DFT results

GGA-PBEsol predicts that Fe₆Mn₅Ni (#71) (remark: doubtful) has a density of 8.907 g/cm³, a mean distance to the nearest neighbour of 2.432 Å, a lattice constant a of 3.451 Å, a lattice constant b of 6.990 Å, a lattice constant c of 10.33 Å and a mean distance from the Mn site to its 12 nearest neighbours of 2.447 Å.